{"compound": "InGa3Se3S", "space_group": "P3m1", "system": "uniaxial strain ∥ [1-100]: +1.5%", "method": "DFT (PBE)", "calculated bandgap energy [eV]": 0.45}
{"compound": "Ruddlesden-Popper Sr2TiO4", "space_group": "I4/mmm", "system": "(110) plane strained biaxially by +1%", "method": "DFT (PBE)", "strain perpendicular to the (110) plane [%]": -0.633}
{"compound": "Zr2TiMoN4", "space_group": "I-4m2", "system": "-1% biaxial strain in the (001) plane", "method": "PET-OMAD-S (machine-learned potential)", "cell volume per atom [Å³ per atom]": 10.5}
{"compound": "In2AlAs2Sb", "space_group": "Imm2", "method": "DFT (PBE)", "maximum first-shell Al–neighbour separation r_max [angstrom]": 2.674}